Calculated properties

* TaNi₂Te₂ [#62]: r2SCAN+rVV10 G 28 GPa, E 72 GPa
* Co2BPSe6 [Pmn21]: r2SCAN+rVV10 maximum local moment m_max 1.48 μB, J_s 0.00 T, magnitude of the spin polarization at the Fermi level 0.00 %, energy gain of the FM state over the most stable alternative spin configuration -29 meV per magnetic atom
* Cr₂VO₅ [#15]: r2SCAN+U maximum local moment m_max 2.34 μB, J_s 0.00 T, energy gain of the FM state over the most stable alternative spin configuration -8 meV per magnetic atom
* MoCoPd₃P₅ [#62]: r2SCAN+rVV10 density ρ 7.14 g/cc, energy relative to competing phases 159 meV atom⁻¹, E_coh 4.61 eV/atom, density of states at the Fermi level 0.39 per eV per atom
* Li₂CaF₄ [#97]: r2SCAN+rVV10 calculated energy gap 8.23 eV
* V₂CrMn₄Ga [#139]: DFT (r2SCAN) incompressibility 101 GPa
* Rb4WS5 [P21]: hybrid DFT (HSE06) calculated E_g^dir 1.53 eV, calculated band gap in the presence of spin-orbit coupling 1.39 eV
* CuSn₂Bi₃ [#143]: r2SCAN+rVV10 density ρ 8.29 g/cc, energy relative to competing phases 35 meV atom⁻¹
* CaCd₂Cl₆ [#162]: DFT (r2SCAN) total (electronic + ionic) dielectric constant 8.2
* GdFeO3-type SrRuO₃ (1 1 1) surface: DFT (r2SCAN) surface energy per unit area 1.42 J/m²
* YFeC [Pnma]: DFT (r2SCAN) volume 14.8 Å³ per atom
* CuMgFeO₃ [#10]: r2SCAN+U density ρ 4.96 g/cc, energy relative to competing phases 27 meV atom⁻¹
* RbYO₂ [#166]: DFT (r2SCAN) G 52 GPa, E 130 GPa
* AlGe₃N₅ [#4]: hybrid DFT (HSE06) net magnetic moment μ 0.00 μB/atom
* GaTi₂TaO₈ (2 0 1) surface [#10]: DFT (r2SCAN) surface energy per unit area 0.96 J/m²
* Fe₂Ni [#139]: a learned potential, on a structure that the potential relaxed and DFT didn't equilibrium volume V_0 from ML force field relaxation only (no DFT relaxation) 11.40 Å³ per atom, ΔE_f with both energy and relaxation from an ML potential instead of DFT -0.029 eV/atom, MLP-predicted formation energy with respect to competing phases for a structure relaxed by the MLP only, without DFT 24 meV atom⁻¹
* orthorhombic perovskite NaMnF₃: r2SCAN+U net magnetic moment μ 0.00 μB/atom
* Mn₂PdPt (0 2 1) surface [#65]: DFT (r2SCAN) WF 4.78 eV
* Zr₂SiN₄ [#227]: DFT (r2SCAN) G 142 GPa, E 355 GPa
* ScCo₆In₄Ga₂ [#191]: DFT (PBEsol) incompressibility 144 GPa
* Pr₂MnCoC₂ [#132]: DFT (r2SCAN) (remark: 4f moments left out) maximum local moment m_max 2.93 μB, J_s 0.00 T, magnitude of the spin polarization at the Fermi level 0.00 %
* LaV₃SiBi [#187]: DFT (r2SCAN) volume 20.8 Å³ per atom
* V₃Cr₅Ag₂ [#99]: DFT (r2SCAN) (remark: the magnetic order is undecided) maximum local moment m_max 2.98 μB, J_s 0.15 T, magnitude of the spin polarization at the Fermi level 52 %
* Ti₂CuSn [#40]: DFT (r2SCAN) density ρ 6.80 g/cc, energy relative to competing phases 138 meV atom⁻¹, E_coh 4.31 eV/atom, density of states at the Fermi level 0.54 per eV per atom
* Mn₂BeAs₂ [#137]: hybrid DFT (HSE06) calculated energy gap 0.74 eV
* TaCN3 [Pnma]: r2SCAN+rVV10 formation energy -0.67 eV/atom
* InTaF₆ [#148]: DFT (r2SCAN) calculated energy gap 4.07 eV
* GeNbO [P21/c]: DFT (r2SCAN) formation energy -1.48 eV/atom
* NaMn₄FeW₂O₁₂ [#1]: r2SCAN+U incompressibility 140 GPa
* CuAuTa2Se5 [P21/m], no spin: r2SCAN+rVV10 volume 21.4 Å³ per atom
* W2Si2O7 [C2/m]: r2SCAN+U maximum local moment m_max 1.53 μB, J_s 0.00 T, energy gain of the FM state over the most stable alternative spin configuration -19 meV per magnetic atom
* K2SrCdSb2 [Pmc21]: r2SCAN+rVV10 formation energy -0.78 eV/atom